Simulation summary

| Formula | Space group | Case | Method | Remark | Result |
|---|---|---|---|---|---|
| V_O defect in the interface region of a-Al2O3 on a-SiO2 | - | 6.1 Å into the amorphous SiO2 from interface 1, total charge 0, reaction: among the atoms of Si-Si + H2, a step that breaks H-H and forms Si-H and Si-H | DFT (r2SCAN) | one path at one site in one model; a more direct path may be much lower; may include a change elsewhere in the stack; only H's modes are counted; not checked against measurements | zero-point correction to the forward barrier (with hydrogen) 0.038 eV; zero-point correction to the forward barrier (with deuterium) 0.027 eV; zero-point correction to the reverse barrier (with hydrogen) -0.112 eV; zero-point correction to the reverse barrier (with deuterium) -0.079 eV; zero-point correction to the reaction energy (with hydrogen) 0.150 eV; zero-point correction to the reaction energy (with deuterium) 0.106 eV |
| perovskite SrTiO3 with 4 Ca for Sr in 8 formula units | - | one quasi-random cell, stress-free, space group Pmm2, pseudocubic axes a ≤ b ≤ c, single domain at 0 K and fixed strain | r2SCAN+rVV10 with PBEsol's Born charges and ε∞ | this method missed its lab check; the perovskite cell's tilts and polarity may come from its cation order; a very soft mode makes the permittivity uncertain along one axis; the cell is polar, so this may be a frozen ferroelectric's response; omits the quantum motion that keeps real SrTiO3 non-polar | mean static permittivity 133; static permittivity along a 119; static permittivity along b 244; static permittivity along c 37.4 |
| the reaction CHCHC* → CHC* + CH* on Rh(111) | - | - | optB88-vdW//rev-vdW-DF2 | the same calculation in rev-vdW-DF2 missed its lab check | activation barrier from the adsorbed reactant 1.17 eV |
| adatom of aluminum on the Al–Zr-terminated (111) facet of ZrAl in the CrB structure | - | ideal surface with the energetically preferred termination | RPBE | not checked against measurements; uses lower magnetic states in which it wasn't relaxed | effective formation energy (against the bulk, stoichiometric crystal at 300 °C) 0.55 eV |
| the gas-phase ion-pair formation e⁻ + MoO2(OH) → MoO(OH)⁺ + O⁻ + e⁻ | - | - | CCSD(T)//ωB97X-D3(BJ) | not checked against measurements; some of this molecule's thresholds have a large triples correction | thermochemical threshold energy at 0 K 12.99 eV |
| monoclinic ZnGaInO4 | P2/m, No. 10 | antisite gallium on the zinc sublattice paired with a zinc vacancy, Ga and Zn ordered in rows, charge 0, spin 1/2, about Cs symmetry, nucleus: In with 6 O at 2.13 to 2.24 Å, 2.22 Å from the atom with the most spin, mean of 2 alike | hybrid DFT (HSE06) | this charge is never the stable one; the isotropic part lacks core polarization | isotropic ¹¹⁵In hyperfine coupling a -168 MHz; axial ¹¹⁵In hyperfine coupling b (A∥ = a + 2b) 1.18 MHz |
| amorphous SiO2 with 4.1 OH per nm² | - | reaction [C5H9O2]* + MoCl5 → Cl* + [C5H9O2]MoCl4 at a full inhibitor layer of pivalic acid (bound by tBuCOOH + OH* → C5H9O2* + H2O; 2.8 per nm²), less one molecule per cell,, 1.45 nm² cell | r2SCAN+rVV10 | not checked against measurements; one patch of a glass that a learned potential made; the slab has a lower form | reaction energy (from the separated reactants to the adsorbed products) -0.27 eV; reaction energy (from the separated reactants to the separated products) 0.00 eV |
| (2 1 3)-oriented tetragonal Al3V surface | I4/mmm, No. 139 | outer planes as cut: V/Al/Al/Al at depths of 0.0/0.4/0.7/1.1 Å, axes: 3.8 × 3.8 × 8.3 Å | RPBE//rev-vdW-DF2 | not checked against measurements | surface energy (at mid-range chemical potentials) 1.97 J/m² |
| a-Ga-Zn-O (cation ratio Ga:Zn = 5:1) | - | Ga atom (neighbours O at 1.89, 1.89 and 1.91 Å; H at 1.84 Å; nearest metal Ga at 2.63 Å; 1.7 Å from the defect) at an O vacancy holding one H (charge 0; as H on metal; the missing O was bonded to 3 Ga; nearest metals Ga at 1.7 Å, Ga at 1.9 Å, Ga at 2.1 Å, Ga at 3.4 Å and Ga at 3.5 Å) | DFT (r2SCAN) | a learned potential made the glass; it may ionize in a larger cell; this form is never the stable one in HSE06 | net s spin on the atom (in its PAW sphere) 0.042 electrons; net p spin on the atom (in its PAW sphere) 0.040 electrons; net d spin on the atom (in its PAW sphere) 0.010 electrons |
| wurtzite Zn0.67Mg0.33O with Zr on 2.08% of the cation sites and compensating vacancies on 2.08% of the cation sites | - | stress-free, one quasi-random Zn30Mg16ZrO48 cell | hybrid DFT (HSE06) | this method missed its lab check | calculated band gap (counting any defect levels) 3.04 eV |
| IrH⁻ formation by electron attachment to gas-phase Ir(O)H with loss of a neutral oxygen atom | - | - | PBE0-D3(BJ)//ωB97X-D3(BJ) | not checked against measurements | thermochemical threshold energy at 0 K 3.42 eV |
| an isolated pair of neutral Ca and Lu atoms | - | lowest electronic state found, classical scattering by the repulsive part of the potential, by centre-of-mass energy | scalar-relativistic LDA | not checked against measurements | momentum-transfer cross section (at 100 eV) 4.18 Å²; momentum-transfer cross section (at 300 eV) 2.57 Å²; momentum-transfer cross section (at 1000 eV) 1.40 Å²; momentum-transfer cross section (at 3000 eV) 0.737 Å² |
| Si | - | sulfur substitutional paired with chlorine in an interstitial position, spin-polarized, total moment 0 μB at charge state +1 and 1 μB at charge state 0 | hybrid DFT (HSE06) | it has rearranged away from the named sites | mass-weighted displacement ΔQ between the charge states (+1/0) 6.85 amu^½ Å; largest displacement of an atom between the charge states (+1/0) 0.77 Å |
| isolated Ar⁰–Lu⁰ atom pair | - | lowest electronic state found, relative to the separated-atom limit | scalar-relativistic r2SCAN | not checked against measurements | interaction energy (0.3 Å apart) 7448.3 eV; interaction energy (0.35 Å apart) 4967.8 eV; interaction energy (0.4 Å apart) 3434.5 eV; interaction energy (0.45 Å apart) 2414.7 eV; interaction energy (0.5 Å apart) 1723.3 eV; interaction energy (0.6 Å apart) 937.6 eV |
| unsupported (110) nanosheet comprising 8 cationic layers of m-HfO2 (P21/c) | - | with 1 adsorbed H2O per face in a 38 Å² surface unit cell | r2SCAN+rVV10 | not checked against measurements | surface stress along the cell's 5.25 Å edge (positive if tensile) -1.95 N/m; surface stress perpendicular to the cell's 5.25 Å edge (positive if tensile) 0.48 N/m; magnitude of the shear surface stress along the cell's 5.25 Å edge 0.25 N/m |
| amorphous phase of In-Ga-Zn-O with 4:1:1 cation stoichiometry | - | O atom (of a hydroxyl; neighbours In at 2.07 Å (which has 5 O), In at 2.16 Å (6 O); H at 0.999 Å; 1.0 Å from the defect) at interstitial H (charge +1; as a hydroxyl; nearest metals In at 2.7 Å, In at 2.8 Å, In at 2.9 Å, In at 3.0 Å and In at 3.1 Å) | LAK on r2SCAN geometries | such values missed their lab check; a learned potential made the glass; includes a lasting rearrangement of the glass | quadrupole coupling C_Q of ¹⁷O -5.01 MHz; field-gradient asymmetry η 0.65 |
| wurtzite Al0.67Sc0.33N in which Ti replaces 2.08% of the cations and C replaces 2.08% of the anions | - | zero external stress, single Al31Sc16TiCN47 SQS cell, concerted ferroelectric switching via layered hexagonal geometry | DFT (r2SCAN) | the same calculation in r2SCAN+rVV10 missed its lab check; real films switch at far lower fields | intrinsic coercive field from the path's steepest slope (forward) 13.0 MV/cm; intrinsic coercive field from the path's steepest slope (backward) 12.6 MV/cm |
| a-In-Zn-O (cation ratio In:Zn = 1:3) | - | Zn atom (neighbours O at 1.98, 1.98 and 2.06 Å; H at 1.64 Å; nearest metal Zn at 2.88 Å; 1.64 Å from the defect) at an O vacancy holding two H (charge 0; as two H on metals; the missing O was bonded to 1 In and 3 Zn; nearest metals Zn at 2.1 Å, Zn at 2.1 Å, Zn at 2.3 Å, In at 2.3 Å and Zn at 3.2 Å) | HSE06 ΔSCF on r2SCAN geometries | not checked against measurements; a learned potential made the glass | core-level Zn 2p binding-energy shift (relative to its element's mean in the defect-free film) 0.34 eV |
| gaseous RuMe2 | - | name: dimethylruthenium | CCSD(T)//ωB97X-D3(BJ) | not checked against measurements; a ground state's spin is unsure | adiabatic electron affinity 1.14 eV; anion vertical detachment energy 1.71 eV |
| AlN (wurtzite), B content 8.33% of cation sites | - | (0001) layer biaxially strained by -2%, one quasi-random Al44B4N48 structure, one polar domain | DFT (PBEsol) | not checked against measurements | piezoelectric constant e33 1.08 C/m²; piezoelectric constant e31 -0.72 C/m²; piezoelectric constant e15 -0.45 C/m²; piezoelectric constant e31,f of a clamped film -1.01 C/m² |
| SiH3 adsorbed on Ni/Si-terminated NiSi(111) precovered with 1.9 acac per nm² | - | 1.54 nm² cell, acac: acetylacetonate | RPBE//rev-vdW-DF2 | the same calculation in rev-vdW-DF2 missed its lab check on clean surfaces; the clean surface's cell may differ in width | change in adsorption energy from the clean surface (positive if weaker) 0.27 eV |
| cubic Mo | Im-3m, No. 229 | tungsten replacing molybdenum at the 71-degree mixed (1/2)⟨111⟩ dislocation, b = 1/2⟨111⟩, line direction ⟨111⟩, slip plane (110), defect spacing of 8.1 Å along the line | RPBE on PBEsol geometries | the same calculation in r2SCAN missed its lab check in other metals; only the best place tried, as it's hardly bound or is repelled | binding energy to the dislocation (positive if they attract) -0.01 eV |
| CsCl-type IrAl(110) under a thin melt-quenched SiOCH layer | - | layer of 54 atoms per nm², mean of 2 samples, 101 Å² surface cell | DFT (r2SCAN) | not checked against measurements; a learned potential made the layer; a wider cell would probably scatter more | fraction of reflected electrons that keep their in-plane wavevector 0.83; fraction of electrons reflected into another band 0.07 |
| MgCl2(10-14) | - | reaction Mg* + Cl* + HI(g) → MgI* + HCl(g) at a top Mg atom (originally bonded to 5 Cl), lateral cell area of 1.56 nm² | rev-vdW-DF2//r2SCAN+rVV10 | not checked against measurements | reaction energy of the ligand's uptake 0.16 eV |